{"compound": "Nb2O5 in non-crystalline form", "system": "one Kr atom", "method": "r2SCAN+rVV10", "remark": "not checked against measurements; a learned potential made the glass", "E_sol (most stable site, vs. free gas, < 0 if bound, median of 5 cells) [eV]": 0.30, "energy of solution from the free gas into the most stable site, zero-point energy included (negative if bound, median of 5 simulation cells) [eV]": 0.32}
{"compound": "the reaction CCHCHCO* → CHCHC* + CO* on Pt(111)", "method": "rev-vdW-DF2", "remark": "this method missed its lab check", "intrinsic activation energy of the surface step, from the adsorbed reactant [eV]": 0.82}
{"compound": "bare Rh(111) slab", "system": "C atom (in CH3; bonded to 3 H, and to Rh of the surface) of the adsorbed product of the step SiMe3* → SiMe2* + Me* (earlier: SiMe3(NMe2) dissociates at its bond to NMe2), adsorbed at a surface density of 1.01 × 10¹⁴ per cm²", "method": "PBEsol ΔSCF on r2SCAN+rVV10 geometries", "remark": "its lab check passed, but had no case like this; the product may have lower forms", "C 1s core-level binding energy relative to E_F (calibrated against one experimental peak) [eV]": 282.94}
{"compound": "monoclinic HfO2", "space_group": "P21/c", "system": "In on Hf's site next to Nb on Hf's site, net spin 0 μB at charge 0 and 1 μB at charge -1", "method": "HSE06", "ε(0/−) − E_v [eV]": 4.01, "E_c − ε(0/−) [eV]": 1.71}
{"compound": "otherwise bare GaSb(110)", "system": "reaction AsH3(g) + CH3* → AsH2* + CH4(g) (exchange with a surface group; the molecule's H atom bonds to the surface group's C atom, and the rest of the molecule stays on the surface) at a surface Ga atom, next to an H-covered Sb atom, in-plane cell area 1.58 nm²", "method": "ωB97M-V//r2SCAN+rVV10", "remark": "not checked against measurements", "E_a from the adsorbed state [eV]": 1.34, "apparent activation energy (TS relative to the separated reactants) [eV]": 0.61, "reverse activation energy from the adsorbed products [eV]": 1.77}
{"compound": "homogeneous gas-phase protolytic reaction between RhCl3 and CH3SH producing Rh(CH3S)Cl2 and HCl", "method": "ωB97X-D3(BJ)", "remark": "a ground state's spin is unsure", "activation entropy ΔS‡ at 298 K and 1 bar (triplet pathway, relative to isolated reactants) [J/(mol K)]": -157.4, "zero-point component of ΔH‡ for the S = 1 pathway vs. separated reactants [kJ mol⁻¹]": -3.0}
{"compound": "bare molybdenum (110) substrate", "system": "band of the C-H stretch of CH bonded to two C and two Mo (the lower in wavenumber of 2 such; one mode per cell) at the reacting site after the step aniline → NHPh* + H* (aniline dissociates at a bond to H), cell area 1.1 nm²", "method": "rev-vdW-DF2", "remark": "the product may have lower forms", "average length of the bonds undergoing the stretching vibration [Å]": 1.116}
{"compound": "Ge(110) with a monolayer of H (one on each outermost Ge atom)", "system": "etch step (*Ge)(*GeH)2GeF + HF(g) → (*GeH)2GeF2 + *GeH (HF breaking the Ge-Ge back bond), 1.36 nm² surface cell", "method": "HSE06-D3(BJ)//r2SCAN+rVV10 with a ωB97M-V cluster correction", "remark": "not checked against measurements", "pre-reaction adsorption energy (negative = favorable) [eV]": -0.38, "E_rxn (product minus isolated reactants) [eV]": -0.01}
{"compound": "alpha-quartz SiO2", "system": "Ir interstitial defect, charge +2, spin 1/2, about C1 symmetry, nucleus: O with 2 Si at 1.62 to 1.64 Å, 2.78 Å from the atom with the most spin", "method": "r2SCAN on HSE06 geometries", "remark": "in a test radical the isotropic part was over 25% off the all-electron value", "¹⁷O isotropic hyperfine coupling constant [MHz]": -14.6, "¹⁷O anisotropic HFCC A_aniso (A∥ = A_iso + 2A_aniso) [MHz]": -5.06}
{"compound": "bare ruthenium (0001) substrate", "system": "band of the Ru-W stretch of W bonded to four F and three Ru (mixed with the Ru-F stretch of F bonded to Ru and W; one mode per cell) at the reacting site after the step WF5* → WF4* + F* (earlier: WF6 dissociates at its bond to F), cell area 1.0 nm²", "method": "PBEsol", "remark": "not checked against measurements; the product may have lower forms", "IR intensity per cell from the dynamic dipole normal to the surface [km/mol]": 7.7}
{"compound": "S absorbed interstitially below the ferromagnetic Ni(100) surface", "system": "1.8 S atoms/nm², lowest-energy site 2.15–4.3 Å below the surface", "method": "BEEF-vdW on rescaled rev-vdW-DF2 geometries", "remark": "the same calculation in rev-vdW-DF2 missed its lab check on pure metals; a host atom moved far off its site", "reaction energy for H2S(g) → S(absorbed) + H2(g) (negative if exothermic) [eV]": 1.49, "energy relative to adsorbed S [eV]": 3.98}
{"compound": "polar Pca2₁ HfO2 containing Sc on 12.5% of cation sites together with compensating O-site vacancies on 3.12% of O sites", "system": "(001) thin film, in-plane biaxial strain +2%, one Hf28Sc4O62 quasirandom supercell, homogeneous ferroelectric switching with the path passing through the tetragonal polymorph", "method": "HSE06 on r2SCAN+rVV10 geometries", "remark": "the tetragonal structure is distorted", "computed electronic band gap (at the transition state) [eV]": 5.54}
{"compound": "hexagonal GeO2", "system": "Si–Si defect pair (Si(Ge)–Si(Ge)), charge 0, C1 symmetry, local vibrational mode: the highest of 16", "method": "r2SCAN", "remark": "its lab check passed, but had no case like this", "harmonic vibrational wavenumber [cm-1]": 1090, "harmonic vibrational frequency ω after ²⁸Si-to-³⁰Si isotopic substitution of the defect's two Si atoms [cm-1]": 1084, "harmonic vibrational frequency with ¹⁸O substituted for ¹⁶O at an O site 1.62 Å from the defect Si atom [cm-1]": 1047}
{"compound": "Bi_5/(2×1)-O/W(110) (θ_O = 0.5 ML, O at 3-fold hollow sites)", "system": "most stable three-dimensional or standing geometry", "method": "r2SCAN+rVV10", "minimum intra-cluster Bi-Bi bond length [Å]": 3.01, "nearest-neighbor distance to a surface O atom [Å]": 2.89, "cluster net charge from Bader analysis [e]": 0.42, "cluster net spin magnetic moment from Hirshfeld analysis [μ_B]": 0.0, "E_adh (vs. isolated cluster at its as-adsorbed geometry, positive if bound) [eV]": 6.96}
{"compound": "amorphous In-Ga mixed oxide with a molar In-to-Ga ratio of 1:5", "system": "Ga atom (bonded to 4 O; 3.25 Å from the defect) at interstitial H (charge -1; as H on metal; nearest metals Ga at 1.5 Å, Ga at 2.2 Å, Ga at 2.6 Å, Ga at 3.2 Å and Ga at 3.3 Å)", "method": "HSE06 on r2SCAN geometries", "remark": "such values missed their lab check; a learned potential made the glass; usually not the lowest form at this charge", "NQCC C_Q for Ga-71 [MHz]": 22.8}
{"compound": "amorphous In-Ga-Zn oxide (In:Ga:Zn = 2:3:1)", "system": "O atom (of those within 4 Å) whose 1s level changes most at an O vacancy (charge 0)", "method": "LAK with a full core hole on r2SCAN geometries", "remark": "such values missed their lab check; a learned potential made the glass; some sites may ionize in a larger cell; some sites include a lasting rearrangement of the glass", "onset energy of oxygen K-shell absorption (0.25 Mb crossing, 1 eV spectral broadening, calibrated with the measured ZnO peak, average of the 3 atoms with bonds to 3 In and 1 Zn) [eV]": 531.26, "onset energy of oxygen K-shell absorption (0.25 Mb crossing, 1 eV spectral broadening, calibrated with the measured ZnO peak, average of the 5 atoms with bonds to 1 In and 2 Ga) [eV]": 531.77, "mean O K-edge NEXAFS onset of the 4 sites having 1 In, 1 Ga and 1 Zn as bonded neighbours (threshold of 0.25 Mb, spectra broadened by 1 eV and calibrated to the experimental peak of ZnO) [eV]": 531.66, "O K-edge XAS centroid (528–548 eV, 1 eV broadening, calibrated to the measured ZnO peak, averaged over 32 sites) [eV]": 538.47, "O K-edge XANES centroid energy (min. of 32 sites, range 528–548 eV, broadening 1 eV, calibrated to the expt. ZnO peak) [eV]": 537.94, "center of gravity of the O K-edge absorption spectrum between 528 and 548 eV (broadened by 1 eV, calibrated against the measured peak of ZnO, highest of 32 sites) [eV]": 539.25}